Q: What does r2SCAN give for TiGe5 (space group P2_1/m, No. 11)?
A: The enthalpy of formation is -0.15 eV per atom.

Q: What does r²SCAN+U+rVV10 give for FeNb2O7 (space group P2/c)?
A: The enthalpy of formation is -2.39 eV per atom.

Q: What does r²SCAN+U give for Ni3Cr2O6 (space group C2/m, No. 12)?
A: The enthalpy of formation is -1.69 eV per atom.

Task: estimate the r2SCAN result for Ti2V5Al (space group P4/mmm, No. 123).
Answer: enthalpy of formation -0.17 eV per atom

Q: What does r²SCAN+rVV10 give for W2Au3P5 (space group Pmn2_1, No. 31)?
A: The enthalpy of formation is -0.18 eV per atom.

Q: What does r²SCAN+rVV10 give for In3AsS6 (space group P21/m)?
A: The enthalpy of formation is -0.60 eV per atom.

Task: estimate the rev-vdW-DF2 result for Si4CF12 (space group I23, No. 197).
Answer: enthalpy of formation -2.83 eV per atom

Q: What does r2SCAN give for Zr3Cu5 (space group Cmce, No. 64) (no spin)?
A: The enthalpy of formation is -0.08 eV per atom.

Task: estimate the r2SCAN result for ZrMoSi (space group Pnma, No. 62).
Answer: enthalpy of formation -0.76 eV per atom

Task: estimate the r²SCAN+rVV10 result for GeIrF8 (space group Cc, No. 9).
Answer: enthalpy of formation -2.08 eV per atom

Q: What does r²SCAN+U give for SrMn(CO3)2 (space group P21/m)?
A: The enthalpy of formation is -2.16 eV per atom.

Task: estimate the r2SCAN result for LuGaO (space group P2_1/c, No. 14).
Answer: enthalpy of formation -2.30 eV per atom

Task: estimate the r²SCAN+rVV10 result for Ag4PtSe3 (space group C2/m).
Answer: enthalpy of formation -0.04 eV per atom

Q: What does r2SCAN give for Ta2Os3In (space group P-3m1)?
A: The enthalpy of formation is -0.16 eV per atom.

Q: What does r²SCAN+rVV10 give for Te2SO3 (space group P-6m2, No. 187)?
A: The enthalpy of formation is -0.47 eV per atom.

Task: estimate the r2SCAN result for NaSrBiSe3 (space group C2/m).
Answer: enthalpy of formation -1.35 eV per atom

Q: What does r2SCAN give for WMn6Al (space group Pmmm, No. 47)?
A: The enthalpy of formation is 0.01 eV per atom.

Task: estimate the PBEsol result for Cu2AuSn (space group Pmmn, No. 59).
Answer: enthalpy of formation -0.04 eV per atom

Q: What does r2SCAN give for Sr2Co2ScN3 (space group Pmc2_1, No. 26)?
A: The enthalpy of formation is -0.90 eV per atom.

Q: What does r²SCAN+U+rVV10 give for Bi2FeO5 (space group P4/nmm, No. 129)?
A: The enthalpy of formation is -1.25 eV per atom.

Task: estimate the r²SCAN+D4 result for TeSe2 (space group P3m1, No. 156).
Answer: enthalpy of formation 0.07 eV per atom

Task: estimate the r2SCAN result for YTl2O (space group P4/nmm, No. 129).
Answer: enthalpy of formation -1.68 eV per atom

Q: What does r2SCAN give for Si4C4HF (space group P3m1, No. 156)?
A: The enthalpy of formation is -0.67 eV per atom.

Task: estimate the r²SCAN+rVV10 result for UReO6 (space group P2_1, No. 4).
Answer: enthalpy of formation -2.48 eV per atom

Q: What does r²SCAN+U give for CaFeScO4 (space group P2_1/m, No. 11)?
A: The enthalpy of formation is -2.98 eV per atom.

Task: estimate the r²SCAN+rVV10 result for Fe3Co2Ni (space group P-3m1, No. 164).
Answer: enthalpy of formation -0.12 eV per atom

Q: What does r2SCAN give for Zr7B8N3 (space group P-3m1, No. 164)?
A: The enthalpy of formation is -1.33 eV per atom.

Q: What does r²SCAN+rVV10 give for SnMo2Se5 (space group P6_3mc, No. 186)?
A: The enthalpy of formation is -0.56 eV per atom.

Q: What does HSE06 give for Li5Mn2P3O6 (space group P2, No. 3)?
A: The enthalpy of formation is -1.97 eV per atom.

Task: estimate the r²SCAN+rVV10 result for InVTe3 (space group P2_1/m, No. 11).
Answer: enthalpy of formation -0.48 eV per atom

Q: What does PBEsol give for Nb2FeC (space group P6_3/mmc, No. 194)?
A: The enthalpy of formation is -0.19 eV per atom.

Q: What does r2SCAN give for ScRuMoO6 (space group Cmm2, No. 35) (no spin)?
A: The enthalpy of formation is -2.23 eV per atom.